[rev-vdW-DF2//r²SCAN+rVV10] β-ZrF4(100) plus one ZrF4 formula unit, reaction Zr(NH2)* + 3 F* → ZrF3(NH2)(g) at the added Zr atom (originally bonded to 6 F), A = 1.54 nm² per surface cell (remark: not checked against measurements): desorption energy (E_des) of the etch product = 1.85 eV
[DFT (PBEsol)] Au_2 on TiN(111):F, with F in all sites of the next N layer, lowest-lying isomer found, unreacted with the support (remark: the same calculation in r2SCAN+rVV10 missed its lab check; the intact adatom is only metastable; a cluster changed between flat and heaped in this method; an idealized termination): energy gain per atom on clustering of isolated adatoms (positive if clustering is favorable) = 1.10 eV, energy required to detach a single atom from the cluster onto the bare surface as an isolated adatom = 2.19 eV
[r²SCAN+rVV10] one Re adatom on free-standing monolayer 1H-MoS2 with one Mo replaced by Nb (remark: this method missed its lab check; a lower state that displaces an atom of the sheet isn't counted): E_sheet + E_free atom − E_sheet+atom at the most stable site = 3.77 eV, formation energy at the most stable site, referenced to bulk Re = 4.19 eV, lowest-energy-site energy with respect to an adatom on the pristine monolayer = -2.08 eV
[hybrid DFT (HSE06)] H_i in the interfacial region of GeO2 on Ge(111), 6.2 Å into Ge, measured from interface 1, 2 Ge bonds (q = +1), 1 Ge bonds (q = -1) (remark: one site in one model; this method missed its lab check): trap energy E_T − E_V for the +1/-1 transition, referenced to the Ge valence band = 0.32 eV, (+1/-1) charge transition level below the CBM of Ge = 0.35 eV, (+1/-1) charge transition level above the a-GeO2 VBM = 3.57 eV, depth of the (+1/-1) defect level below the conduction band edge of amorphous GeO2 = 1.62 eV
[r²SCAN with semicore states] amorphous indium gallium zinc oxide with an atomic ratio of In:Ga:Zn = 1:4:1, O atom (bonded to 1 In, 2 Ga and 1 Zn at 1.84 to 2.27 Å), defect-free, melt-quenched sample 5 (remark: such values missed their lab check; a learned potential made the glass): oxygen-17 quadrupolar coupling C_Q = -2.85 MHz
[LDA on r²SCAN+rVV10 geometries] 180° domain wall on the (010) plane of Pca2_1 Zr0.821Ti0.179O2, opposite tetragonal pattern on the two sides, polar layers in registry, local Pbca structure, one random alloy configuration, 168-site supercell (remark: not checked against measurements): domain wall formation energy (DWE) = -1 mJ/m²
[r²SCAN+rVV10] atomic N adsorbed on hydroxylated α-Al2O3(0001), with 5.1 terminal OH and 5.1 bridging OH per nm², adsorbate surface density 0.73 × 10¹⁸ m⁻² (remark: at best metastable, as a reacted form is lower in r2SCAN+rVV10): energy cost of deforming the surface to its adsorbed geometry = 0.02 eV, ΔE_int of the deformed adsorbate and slab = -0.15 eV, non-local dispersion part of the adsorption energy = -0.08 eV, zero-point energy change upon adsorption (ΔZPE) = 0.02 eV, maximum harmonic frequency of the adsorbate = 100 cm⁻¹
[rev-vdW-DF2] NiCp(NO) adsorbed on Ni-terminated δ-Ni2Si(100) (axes b < a < c) precovered with 13.4 Si per nm², lateral cell area: 1.05 nm² (remark: an adsorbed state may be short-lived): minimum bond length from adsorbed-species nickel to surface silicon = 2.23 Å, minimum bond length from adsorbed-species nitrogen to surface silicon = 1.83 Å, minimum bond length from adsorbed-species oxygen to surface silicon = 1.73 Å, longest nickel-carbon bond length in the adsorbate = 2.15 Å, d_max(C-C) within the adsorbate = 1.44 Å, internal Ni-N bond length of the adsorbate = 1.94 Å
[optB88-vdW//rev-vdW-DF2] reaction Ir(Me-amd)(CO)2* → Ir(CH3NC(CH3)NCH2)(CO)2* + H* on Ir(111) precovered with 1.9 Me-amd per nm², 1.61 nm² cell, Me-amd: N,N'-dimethylacetamidinate (remark: the same calculation in rev-vdW-DF2 missed its lab check on clean surfaces' barriers): barrier height from the adsorbed reactant to the transition state = 0.53 eV, transition-state energy relative to the gas-phase reactant = -2.58 eV, ΔΔE_TS (covered − clean, each vs. gas phase) = 0.26 eV
[DD-PBE0 on HSE06 geometries] rutile SnO2 (P42/mnm), Ga on Sn's site next to Nb on Sn's site, charge +1, spin 1/2, about Cs symmetry, nucleus: Nb with 6 O at 1.86 to 2.09 Å, part of the defect, 4.81 Å from the atom with the most spin: integrated spin magnetization in the atom's Voronoi volume = 0.000 electrons
[r²SCAN+rVV10 with HSE06 band edges + a hydrogenic model with r²SCAN's band mass] ordered In0.75Al0.25As (P-43m), I_{As}, ordered alloy, under the most favorable growth conditions for the defect, Δμ_I = -1.06 eV and Δμ_As = -0.72 eV relative to the elemental phases (remark: not converged with the cell's size; not checked against measurements): charge-state +1 formation energy (E_F at the VB maximum) = 0.97 eV, charge-state 0 formation energy (E_F at the VB maximum) = 2.00 eV
[DFT (r2SCAN)] Be-substituted cubic BN (F-43m) ([Be] = 5.3×10²¹ cm⁻³, 6.25% of B sites), periodically doped with neutral impurities, r2SCAN cell parameters from before doping, excluding SOC (remark: the same calculation in HSE06 missed its lab check): calculated ΔE_g (undoped host, same hole density, jellium background) = 0.106 eV, optical mass m_opt with the acceptors replaced by host atoms and jellium at the same hole count = 0.765 m_e, unscreened plasma energy E_p of the host crystal with the same hole density compensated by jellium instead of dopant ions = 3.10 eV
[harmonic transition-state theory on r²SCAN+rVV10//rev-vdW-DF2] N(CH3)3(ads) → CH3N(CH2)CH3(ads) + H(ads) on Al/Cu-terminated θ-CuAl2(101) (remark: the same calculation in rev-vdW-DF2 missed its lab check on barriers): log10(k_f/s⁻¹) at 200 °C = -1.5, log10(k_f/s⁻¹) at 300 °C = 0.9, log10(k_f/s⁻¹) at 400 °C = 2.7, log10 of the backward rate constant in site⁻¹ s⁻¹ at 300 °C and unit coverages = 2.5, common logarithm of the reaction probability per molecule striking the surface from the gas at 300 °C = -5.4
[DFT (r2SCAN)] an extra Mo atom in amorphous Al3O3N, charge +2, Fermi level at mid-gap, mean over cells' lowest sites (remark: not checked against measurements; a learned potential made the glass): E_sol (ref. bulk Mo) = 3.25 eV, E_sol (ref. free Mo atom) = -2.36 eV
[r²SCAN on r²SCAN+rVV10 geometries] porous organosilicate glass (SiCOH) with two methyl groups to three Si (modelled as Si27C18O45H54), reaction Si-O + CH3OH → Si-OCH3 + H-O of one molecule with one Si-O bond, lowest found in a search over such bonds (remark: the same calculation in r2SCAN+rVV10 missed its lab check on reaction energies; the glass is a bond-switching model): energy change on reaction, starting from the free gas and the gas-free glass (negative when favoured) = -0.25 eV
[DFT (r2SCAN)] am-InGaZnO4, In atom (with a share of the trapped electrons; neighbours O at 2.16, 2.24, 2.25 and 2.54 Å; nearest metal In at 2.90 Å; 1.76 Å from the defect) at an O vacancy holding one H (charge -1; as H on metal; the missing O was bonded to 2 In and 1 Zn; nearest metals In at 1.8 Å, In at 1.9 Å, Zn at 2.2 Å, Ga at 2.8 Å and Ga at 3.0 Å) (remark: a learned potential made the glass; the structure isn't a minimum in HSE06; it may ionize in a larger cell; metals trap two of the electrons, and in HSE06 such forms are almost never as stable as charge +1): increase in s-electron count within the atomic sphere relative to the same atom without the defect = 0.14